crystal & space group & system & method & remark & result \\
\hline
PtLaMg$_2$ & Cmcm & - & mBEEF & doubtful: it includes the strain energy of another functional's geometry & formation energy per atom -0.8 eV atom⁻¹ \\
PbB$_2$O$_3$F$_2$ & P31m & free-standing 2D crystal, layer count 1 & rev-vdW-DF2 & doubtful & electron affinity χ 7.3 eV \\
NiRu$_2$W & P4/mmm & - & r²SCAN & - & length of lattice vector a 3.819 Å; c-axis length 3.646 Å \\
MoTa$_3$ & P4/nmm & neutral missing Ta atom (v$_{Ta}$) (next to 4 Mo and 10 Ta), 32-atom simulation cell & mBEEF & - & electronic DOS in a window of about ±0.4 eV centered on the Fermi energy 1.096 states/eV per atom \\
RhCs$_2$F$_4$Cl$_2$ & I4/mmm & (100) surface plane, 13.8 Å thick & r2SCAN+D3(BJ)-ATM & - & electron affinity χ 6.3 eV \\
Cs4RhO4 & C2/m & - & r²SCAN & - & calculated width of the largest electronic gap close to E$_F$ 1.017 eV; calculated energy separation between the highest filled and lowest empty states 1.017 eV \\
In$_6$TeS$_2$Se$_3$ & Cm & - & HSE06+D3(BJ) & - & m$_e$* 0.14 mₑ \\
D019 GaFe$_3$ & - & (10$\bar{1}$0) surface plane, 8.8 Å thick & HSEsol & - & total magnetic moment per atom 2.1 μ_B/atom \\
BaIrSnGe & P4/nmm & - & GGA-PBEsol & - & electronic DOS in a window of about ±0.4 eV centered on the Fermi energy 0.437 states/eV per atom \\
Hg$_4$Mg$_2$S$_2$TeSe$_3$ & Cm & - & MACE-MPA-0 (machine-learned potential) & - & V/N 29 A^3/atom \\
Pd2AsSe & P21/c & (001) surface, 5.7 Å film & MACE-MPA-0 (machine-learned potential) & - & E$_{surf}$ 0.6 J/m^2 \\
Ti$_4$HfC$_2$N$_3$ & C2/m & (001) surface plane, 14.5 Å thick & HSE & - & calculated band-gap energy 0.0 eV \\